At the RPA@r2SCAN level, AgBiO2 in No. 166 shows an energy of formation of -0.77 eV/atom. According to HISS, Al3N2P in No. 119 (keeping the Ga3N2P lattice) has a theoretical band gap of 1.25 eV. According to PET-OMAD-S (machine-learned potential), In5As4Sb in R3m has an energy of formation of -0.16 eV/atom. At the r2SCAN+SOC level, Ir2MoTa in No. 65 shows a density of states within about 0.2 eV of the Fermi level of 0.708 states/eV per atom and a mean Fermi velocity of 5.333 10⁵ m/s.